compound  space group  system  functional  remark  result
Pb3CdSn2Te6  Pm  neutral Sn vacancy (site 1 of 2), 24-atom cell  DFT-PBEsol  -  mean radial displacement of the defect's first coordination shell (positive outward) 0.117 angstrom; maximum displacement of a host atom from its unrelaxed position 0.260 angstrom
Ba2CuP2O8  -  film, in (001) orientation,, about 13 Å thick  HISS  not the ground state  E_vac − E_VBM 7.41 eV
tetragonal Li2BaGeO4(1 0 0)  I-42m  8.1 Å film  HISS+SOC  -  EA 2.43 eV
HfGeO4  I41/a  Y substituting for Hf, 1 in 4  r2SCAN+D3(BJ)-ATM  doubtful: it includes the strain energy of another functional's geometry  ΔE_sub 2.56 eV
beta-KP2SbSe6  P21  neutral Se-on-Sb antisite, 40-atom cell  EV93  -  net μ_spin per cell 0.997 Bohr magnetons; largest single-site spin moment (m_max) 0.285 Bohr magnetons
tetragonal Ti2VMo5  I4/mmm  Nb_V, 1 in 4  vdW-DF2  -  electronic DOS in a window of about ±0.4 eV centered on the Fermi energy 1.013 states/eV per atom
trigonal RbNiInCl6(11-20)  P312  6.3 Å film  r2SCAN+rVV10  -  net magnetic moment μ 0.22 Bohr magnetons per atom
trigonal Hf2ZrSnSe8  P3m1  In_Sn, 1 in 4  r2SCAN+rVV10  -  largest single-site spin moment (m_max) 0.118 Bohr magnetons
Y2ScAu  Imm2  (100) surface, 7.1 Å film  DFT-HSE06  -  work function 3.16 eV
monoclinic La6As2SbBi3  C2/m  -  DFT-r2SCAN  -  average distance from Bi to its 6 nearest neighbors 3.305 angstrom
TaNbCSe2  P3m1  sheet, 1 layer  rev-vdW-DF2  -  formation energy -0.80 eV per atom
triclinic ordered Mo0.5W0.5O3  P-1  -  vdW-DF-C09  doubtful: it includes the strain energy of another functional's geometry  formation energy -2.18 eV per atom
rhombohedral LaPt4Zn2Al(10-10)  R-3m  3.7 Å film  DFT-r2SCAN  -  electronic DOS in a window of about ±0.2 eV centered on the Fermi energy 0.331 states/eV per atom
triclinic K4LiAg3Ti2S8  P1  -  DFT-r2SCAN  -  average distance from Li to its 3 nearest neighbors 2.454 angstrom
hexagonal Ca5P3H  P6_3/mcm  V_Ca^{0} (5-fold site), 36-atom cell  DFT-r2SCAN  -  mean radial displacement of the defect's first coordination shell (positive outward) 0.180 angstrom; maximum displacement of a host atom from its unrelaxed position 0.311 angstrom
B11 TiAu  -  In_Ti, 1 in 16  DFT-r2SCAN  -  electronic DOS in a window of about ±0.4 eV centered on the Fermi energy 0.588 states/eV per atom